First-principles data

Crystal; Space group; System; Functional; Remark; Result
clean Cu₂O(111) surface; -; "F atom (bonded to Cu of the surface; one of 2 alike) of reacted NF3 (split into NO (with O from the slab, with no bond to the surface) and 3 × F (on Cu)), coverage 0.81 per nm²"; r2SCAN on r2SCAN+rVV10 geometries; "another termination may be more stable; the surface is metastable, as it has a lower form; includes a rearrangement of the slab; other products may be lower"; "Bader charge of F (ground state) -0.66 e; range of the initial-state F 1s shifts over the like atoms (highest less lowest) 0.10 eV"
tetragonal Nb₄N₃; I4/mmm, no. 139; Fᵢ center, most stable site, F takes a site of N and pushes that atom out, F next to 6 Nb and 6 N, host N displaced off the lattice sites; r2SCAN meta-GGA; -; "Bader charge of F -0.89 e; Bader volume of F 9.6 Å³"
clean α-Al₂O₃(0001) surface; -; F atom (bonded to Si) of intact adsorbed SiF2, coverage 0.73 per nm²; r2SCAN on r2SCAN+rVV10 geometries; "partly dissociated, with a bond stretched by over 18%; at best metastable, as a reacted form is lower"; "Bader charge of F (ground state) -0.86 e; Bader charge of F (with the core hole, counting its charge) -0.05 e; adsorbate's gain of Bader electrons with the core hole (which overstates the charge transfer) 0.19"
tetragonal Ta₄N₃; I4/mmm, no. 139; F diffusing interstitially, on the way F takes a site of N and pushes that atom out, at the highest saddle for diffusion in three dimensions, F next to 3 Ta and 3 N, host N displaced off the lattice sites; r2SCAN meta-GGA; -; "Bader charge of F -0.82 e; Bader volume of F 7.7 Å³"
AlN(0001) with 3/4 ML of F (1 ML = one per top-layer Al atom); -; "surface F atom (bonded to Al, and to In of the adsorbate; 0.1 Å below the adsorbate-free surface's top heavy atom) beside intact adsorbed InMe3, coverage 1.00 per nm²"; r2SCAN on r2SCAN+rVV10 geometries; "the slab has an unscreened polarization field; partly dissociated, with a bond stretched by over 18%; at best metastable, as a reacted form is lower; a bond of the surface opens"; "Bader charge of F (ground state) -0.85 e; Bader charge of F (with the core hole, counting its charge) -0.05 e"
clean GaAs(110) surface; -; "F atom (bonded to Ga of the surface; F-surface Ga 1.76 Å) of reacted NF3 (split into FN (on As and Ga) and 2 × F (on Ga)), coverage 0.74 per nm²"; r2SCAN on r2SCAN+rVV10 geometries; other products may be lower; "Bader charge of F (ground state) -0.71 e; Bader charge of F (with the core hole, counting its charge) 0.01 e; adsorbate's gain of Bader electrons with the core hole (which overstates the charge transfer) 0.29"
hydroxylated wurtzite ZnO(10-10), with 3.0 terminal OH, 3.0 bridging OH and 3.0 H₂O per nm² of surface; -; "F atom (in F6Mo; bonded to Mo; one of 3 alike) of reacted MoF6 (turned into F6MoO (with O from the slab, on Zn)), coverage 0.75 per nm²"; r2SCAN on r2SCAN+rVV10 geometries; other products may be lower; "Bader charge of F (ground state) -0.58 e; Bader charge of F (with the core hole, counting its charge) 0.04 e; adsorbate's gain of Bader electrons with the core hole (which overstates the charge transfer) 0.25; range of the initial-state F 1s shifts over the like atoms (highest less lowest) 0.10 eV"
a-InGaZnO₄ (6.9 OH/nm²); -; "F atom (in a molecule with no bond to the surface; bonded to Xe; accepting an H bond from O; one of 2 alike) of intact adsorbed XeF2, coverage 0.86 per nm²"; r2SCAN on r2SCAN+rVV10 geometries; "one small patch, and a learned potential made the glass; the surface is metastable, as it has a lower form; at best metastable, as a reacted form is lower"; Bader charge of F (ground state) -0.60 e
bare Al(111); -; "F atom (in F3S, which has no bond to the surface; bonded to S; F-S 1.58 Å; one of 2 alike) of reacted SF6 (split into F3S (with no bond to the surface) and 3 × F (on Al)), coverage 0.91 per nm²"; r2SCAN on r2SCAN+rVV10 geometries; "other products may be lower; a charge-transfer final state, so the main line may lie higher"; "Bader charge of F (with the core hole, counting its charge) 0.00 e; adsorbate's gain of Bader electrons with the core hole (which overstates the charge transfer) 0.81"
clean InP(110) surface; -; F atom (bonded to P of the surface) of reacted ClF3 (split into Cl (on In and P), 2 × F (on In) and F (on P)), coverage 0.68 per nm²; r2SCAN on r2SCAN+rVV10 geometries; other products may be lower; "Bader charge of F (ground state) -0.80 e; Bader charge of F (with the core hole, counting its charge) -0.04 e; adsorbate's gain of Bader electrons with the core hole (which overstates the charge transfer) 0.15"
fluorinated m-HfO₂(-111) slab with 18.3 F atoms per nm² of surface; -; "surface F atom (bonded to Hf; 0.5 Å below the adsorbate-free surface's top heavy atom) beside intact adsorbed WF6, coverage 0.76 per nm²"; r2SCAN on r2SCAN+rVV10 geometries; "the surface is metastable, as it has a lower form; a bond of the surface opens"; "Bader charge of F (ground state) -0.68 e; Bader charge of F (with the core hole, counting its charge) 0.04 e"
bare β-Ga2O3(010); -; "F atom (in C4F5; bonded to C; F-C 1.30 Å) of reacted hexafluorobutadiene (split into F (on Ga) and C4F5 (on Ga and O)), coverage 0.73 per nm²"; r2SCAN on r2SCAN+rVV10 geometries; "the surface is metastable, as it has a lower form; other products may be lower"; "Bader charge of F (ground state) -0.63 e; Bader charge of F (with the core hole, counting its charge) 0.06 e; adsorbate's gain of Bader electrons with the core hole (which overstates the charge transfer) 0.40"